Within DFT (r2SCAN), orthorhombic Ti4CSb2 [Pbam, orthorhombic] is found to have a ΔHf of -0.7 eV/atom.
Within hybrid DFT (HSE06), hexagonal PrGdH2Br4 [P-6m2, hexagonal] (remark: 4f levels left out) is found to have a theoretical minimum vertical gap between the valence and conduction bands of 4.57 eV.
Within DFT (r2SCAN), cubic Nb6Co16Si7 [Fm-3m, cubic] is found to have a ΔHf of -0.5 eV/atom.
tetragonal Bi2CdO4 [I41/amd, tetragonal] was studied in DFT (r2SCAN), where its energy above the ground-state hull equals 0.0 meV atom⁻¹, its cohesive energy (E_coh) equals 3.71 eV/atom, its calculated density equals 7.96 g/cc and its formation energy per atom including spin-orbit coupling equals -1.169 eV/atom.